Calculated properties

According to r2SCAN+rVV10, (PH4)Cl·3HF (P1, no. 1) has an E-modulus of 13 GPa. According to HSE06, CuAu-ordered InGaP2 has a volume of 22.9 Å³ per atom. According to r2SCAN with independent particles and HSE06's gap, where absorption reaches 1 per μm, Cu3PO4 (P-3m1, no. 164) (remark: by direct transitions alone, 0.55 eV above the indirect gap) has a threshold energy hν for an absorption coefficient of 1 per micron of 2.43 eV. According to HSE06, AcVO4 (P21/c, no. 14) has a calculated minimum vertical gap between the valence and conduction bands of 5.38 eV. According to HSE06, with r2SCAN's spin-orbit correction, Ti7NbN8SBr7 (P4mm, no. 99) (wavelength: 850, thickness: 1500, diameter: 30, bias: 3, gap: HSE06, bands: hse06) has a calculated bandgap of the photodiode absorber of 0.97 eV. According to r2SCAN, HfW2Re (Fm-3m, no. 225) has a volume of 16.3 Å³ per atom. At the r2SCAN+rVV10 level, LuB (P6/mmm, no. 191) shows a magnetic moment of 0.00 μB per atom. At the r2SCAN level, the (012) CaCuP3 surface (P212121, no. 19) shows an E_surf of 0.64 J/m^2.